Simulation summary

ωB97M-V//ωB97X-D3(BJ) run on gas-phase ion-pair formation e⁻ + Pt(C2Me2)(CO)2 → Pt(C2Me2)(CO)⁻ + CO⁺ + e⁻, C2Me2: 2-butyne (remark: not checked against measurements) finished: thermochemical threshold energy at 0 K = 14.85 eV
HISS run on Si dangling bond (three O back bonds) near the interface of SiO₂ with the polar faces of 4H-SiC, 4.6 Å into the amorphous SiO2 from interface 1, the Si face, (0001), of 4H-SiC against SiO2, total charge 0, reaction: Si• + H2S → Si-SH + H (remark: one path at one site in one model; an end point may not be fully relaxed; not checked against measurements) finished: energy of the transition state relative to the neutral dangling bond alone and H2S in the gas = 0.60 eV, energy of the final state relative to the neutral dangling bond alone and H2S in the gas = 0.44 eV
PBEsol at r2SCAN's lattice run on wurtzite AlN (P63mc), B on Al's site next to Y on Al's site, charge +1, Cs symmetry finished: bond length B-N (the shortest at the defect) = 1.463 Å
rev-vdW-DF2 run on MeCp adsorbed on Al-terminated D023-ZrAl3(110) finished: shortest bond from adsorbate C to surface Al = 2.18 Å, longest C-C bond length within the adsorbate = 1.49 Å
rev-vdW-DF2 run on BHOC(CF3)(CHC(CF3)(O)) adsorbed on Rh(100) (remark: this method missed its lab check; some starts fell apart, so it may be short-lived) finished: formation energy (against BH3(g), H2O(g), CH4(g), HF(g) and H2(g)) = 5.67 eV
PBEsol on rescaled r2SCAN geometries (VASP) run on boron arsenide (F4̄3m, cubic), Sc replacing B at the coherent twin interface with (111) twin plane, rotational twin, charge state 0 (remark: not checked against measurements; a lower structure may be missing) finished: segregation energy (on the site nearest the fault plane, negative if bound) = 0.095 eV, segregation energy (on the lowest site near the fault, negative if bound) = -0.075 eV
LAK with a full core hole on r2SCAN geometries run on a-InGaZnO (In:Ga:Zn = 4:1:1), O atom (neighbours In at 2.10 Å (which has 6 O), In at 2.13 Å (6 O), In at 2.18 Å (5 O), In at 2.39 Å (4 O); 3.07 Å from the defect) at an O vacancy (charge 0; the missing O was bonded to 4 In; nearest metals In at 1.9 Å, In at 2.2 Å, In at 2.3 Å, In at 2.7 Å and In at 3.9 Å) (remark: such values missed their lab check; a learned potential made the glass) finished: shift of the onset of the O K-edge absorption (relative to the same atom without the defect) = -0.88 eV, shift of the centroid of the O K-edge absorption (relative to the same atom without the defect) = -0.06 eV
r2SCAN run on a-InGaZnO (In:Ga:Zn = 2:1:3), O atom (bonded to 1 In and 3 Zn; 2.91 Å from the defect) at an O vacancy (charge +2; the missing O was bonded to 3 In and 1 Zn; nearest metals In at 2.2 Å, Zn at 2.4 Å, In at 2.4 Å, In at 2.5 Å and Zn at 2.8 Å) (remark: such values missed their lab check; a learned potential made the glass; the sign means little, as η is near 1) finished: quadrupole coupling C_Q of ¹⁷O = 2.60 MHz, field-gradient asymmetry η = 0.96
DD-PBE0 on HSE06 geometries run on hafnium dioxide (Pca2₁, orthorhombic), W at the Hf position, charge -1, spin 3/2, about C1 symmetry, nucleus: O with 2 Hf at 2.09 to 2.11 Å and 1 W at 2.13 Å, 2.13 Å from the atom with the most spin (remark: the electron may be partly the host's own) finished: isotropic ¹⁷O hyperfine coupling a = 1.64 MHz, axial ¹⁷O hyperfine coupling b (A∥ = a + 2b) = 1.55 MHz, quadrupole coupling eQVzz/h of ¹⁷O = 2.19 MHz, net spin on the atom (in its Voronoi cell) = 0.092 electrons
r2SCAN run on 4H-SiC (P63mc), F on C's site next to Si on C's site, 4H polytype, charge -1, on the C site with 4 Si at 1.89 Å (remark: such values missed their lab check) finished: initial-state C 1s binding-energy shift from the perfect crystal (one atom 3.9 Å from the defect's centre, the higher in value of 2 sorts there) = -0.40 eV, initial-state C 1s binding-energy shift from the perfect crystal (one atom 4.3 Å from the defect's centre) = -0.21 eV
r2SCAN + Kubo-Greenwood on PBEsol geometries run on CoSi (P213), randomly placed interstitial N atoms, 6.2 per 100 lattice sites, begun with parallel moments, atoms at rest, averaged over directions (remark: not checked against measurements; unreliable and perhaps mostly an artifact, as the method gives even the perfect crystal a sizable resistivity; the host has few or slow carriers, so it may be off severalfold; some moments ended antiparallel, which may not be the lowest order; this functional tends to overestimate metals' moments) finished: residual resistivity of one spin channel alone (spin parallel to the starting moments) = 860 μΩ cm, residual resistivity of one spin channel alone (spin antiparallel to the starting moments) = 1000 μΩ cm
LAK on r2SCAN geometries run on amorphous In-Zn-O with In:Zn = 2:1, O atom (bonded to 3 In and 1 Zn at 2.11 to 2.39 Å), pristine structure from quench run 7 (remark: such values missed their lab check; a learned potential made the glass) finished: quadrupole coupling C_Q of ¹⁷O = 2.66 MHz
DD-r2SCAN run on gallium(III) arsenide, complex of N at the As position and a Ga-on-As antisite, lowest-energy configuration for each charge state finished: lowest principal value of the elastic dipole (positive if it expands the crystal) (charge -1, Fermi level at the valence band top) = -14.2 eV, middle principal value of the elastic dipole (positive if it expands the crystal) (charge -1, Fermi level at the valence band top) = -11.1 eV, highest principal value of the elastic dipole (positive if it expands the crystal) (charge -1, Fermi level at the valence band top) = -10.1 eV
PBEsol (partly with r2SCAN force constants) + T-matrix run on alpha-aluminium oxide, oxygen monovacancy (V_O), neutral charge state (remark: not checked against measurements; a lower structure may have been missed; this charge state may not be the stable one) finished: lowest resonant phonon-scattering frequency (sharp or broad, from the scattering phase shifts) = 5.5 THz
B3LYP-D4/C-PCM run on fourth transition state in the aqueous cleavage of the Zr-O bond of Zr(OH)3-OZr(OH)3 (a cluster model of ZrO2) by HO2⁻ (keeping its O-O bond), 3 further explicit waters, etchant at 1 mol/L, a path on which the metal first binds the new group; at this point: Zr-O breaks finished: Zr-O distance (bond to the leaving group) = 3.166 Å, magnitude of the imaginary frequency = 76 cm-1
r2SCAN run on amorphous Ga-Zn-O with Ga:Zn = 1:2, Zn atom (neighbours O at 1.94, 2.03, 2.04 and 2.47 Å; H at 1.60 Å; nearest metal Zn at 2.92 Å; 1.6 Å from the defect) at interstitial H (charge -1; as H on metal; nearest metals Zn at 1.6 Å, Zn at 2.0 Å, Zn at 2.4 Å, Ga at 2.5 Å and Ga at 2.9 Å) (remark: such values missed their lab check; a learned potential made the glass; usually not the lowest form at this charge; includes a lasting rearrangement of the glass) finished: quadrupole coupling C_Q of ⁶⁷Zn = 24.5 MHz, field-gradient asymmetry η = 0.73
r2SCAN+rVV10 run on As₂Se₃ (amorphous), reaction Se-Se + HF → Se-F + H-Se of one molecule with one Se-Se bond, at one 2.33 Å bond picked as typical, with the attacked Se bonded to 1 Se and 1 As, and the leaving Se to 1 Se and 1 As at an angle of 103° to the bond, in the product (remark: a learned potential made the glass) finished: distance from the attacked Se to the leaving Se = 3.29 Å, distance from the attacked Se to the molecule's F = 1.94 Å, distance from the molecule's F to the transferred H = 2.99 Å, distance from the leaving Se to the transferred H = 1.50 Å
r2SCAN run on magnesia, complex of Sc at the Mg position and Sc at the Mg position, lowest-energy configuration for each charge state (remark: the supercell may bias an open shell's anisotropy; not checked against measurements) finished: lowest principal value of the elastic dipole (positive if it expands the crystal) (charge +1, Fermi level at the valence band top) = 8.3 eV, middle principal value of the elastic dipole (positive if it expands the crystal) (charge +1, Fermi level at the valence band top) = 9.5 eV, highest principal value of the elastic dipole (positive if it expands the crystal) (charge +1, Fermi level at the valence band top) = 13.1 eV
optB88-vdW//rev-vdW-DF2 run on Ni(cyclo[C(CHCH₃)CHCHCHCH]) adsorbed on Al-terminated Ni₂Al₃(101̄1) (remark: the same calculation in rev-vdW-DF2 missed its lab check) finished: formation energy (against Ni(s), CH4(g) and H2(g)) = 4.69 eV
TASK on r2SCAN geometries run on GaAlAs₂:Si (P-4m2, 12.5% of Al sites, [Si] = 1.4×10²¹ cm⁻³), neutral dopants arranged periodically in an ordered alloy, fixed undoped r2SCAN cell, without spin-orbit interaction (remark: not checked against measurements) finished: number of free electrons per dopant = 1
r2SCAN+rVV10 run on GeSe (amorphous), reaction Ge-Se + HF → Ge-F + H-Se of one molecule with one Ge-Se bond, at one 2.4 Å bond picked as typical, with the attacked Ge bonded to 2 Se and 2 Ge, and the leaving Se to 2 Ge at an angle of 96° to the bond, in the product (remark: a learned potential made the glass; the attacked bond doesn't fully break) finished: Bader charge of the attacked Ge = 0.87 e, Bader charge of the leaving Se = -0.26 e, Bader charge of the molecule's F = -0.77 e, Bader charge of the transferred H = 0.07 e
r2SCAN+rVV10 run on SnO₂ (amorphous), one Ar atom, at one cell's bottleneck, in a ring of 5 Sn and 5 O atoms, centred 1.63 Å from the nearest atom of the undisturbed glass, closest contact Ar to O 2.40 Å (remark: a learned potential made the glass; bonds of the glass change) finished: length of the hop over the barrier = 5.7 Å, largest net move of an atom of the glass in the hop over the barrier = 1.2 Å, barrier of that single hop from its shallower side (at coarser settings) = 0.90 eV, barrier of that single hop from its deeper side (at coarser settings) = 3.29 eV
LAK on r2SCAN geometries run on amorphous Ga-Zn-O with Ga:Zn = 1:1, O atom (bonded to 2 Ga and 1 Zn at 1.83 to 1.97 Å), pristine structure from quench run 4 (remark: such values missed their lab check; a learned potential made the glass) finished: quadrupole coupling C_Q of ¹⁷O = 4.41 MHz
ωB97M-V with measured sublimation enthalpies run on the reaction Ru(CH2CHCHCH2)(PhEt)(g) + 13 O2(g) → Ru(s) + 12 CO2(g) + 6 H2(g) + 2 H2O(g), PhEt: ethylbenzene (remark: this method missed its lab check) finished: reaction enthalpy at 298 K = -55.04 eV